- AmPdH₃ (space group #221): DFT (r2SCAN) shortest Pd–H bond length 1.89 Å, shortest Am–H bond length 2.68 Å
- TlUF₅ (space group #14): r2SCAN+U ΔE_hull 7 meV atom⁻¹, ρ_calc 7.77 g/cm³
- ordered K₃AuI₁.₅Cl₀.₅ (space group #12): r2SCAN+rVV10 principal component of the electric field gradient at the chlorine site -0.64 ×10²¹ V/m², (Vxx − Vyy)/Vzz at the Cl site 0.05, Cl quadrupolar coupling constant CQ (absolute value) 1.26 MHz, highest Cl NQR frequency 0.633 MHz
- CdC4N2H4Cl2 (space group C2/m): r2SCAN+rVV10 ΔE_hull 196 meV atom⁻¹, energy of cohesion 4.47 eV/atom, ρ_calc 2.67 g/cm³